Computed values

| Crystal | Space group | Functional | V0 (MLIP-relaxed structure) [Å^3/atom] | MLIP formation energy (MLIP-relaxed structures) [eV atom⁻¹] | Energy relative to competing phases from a machine-learning potential at its own optimized geometries [meV atom⁻¹] |
|---|---|---|---|---|---|
| CaZn2Al20 | P4/nmm | the learned potential PET-MAD, at its own relaxed structure and not DFT's | 16.69 | -0.031 | 46 |
| Ba3NiCuGe | P63mc | the learned potential PET-OMATPES, at its own relaxed structure and not DFT's | 30.28 | -0.303 | 87 |
| LuW2BC | Cmcm | the learned potential PET-MAD, at its own relaxed structure and not DFT's | 13.78 | -0.431 | 23 |
| LiY2FeBr2 | P-3m1 | the learned potential PET-OMATPES, at its own relaxed structure and not DFT's | 23.18 | -0.899 | 190 |
| CaMg2Al20 | P4/nmm | the learned potential PET-MAD, at its own relaxed structure and not DFT's | 17.32 | -0.015 | 36 |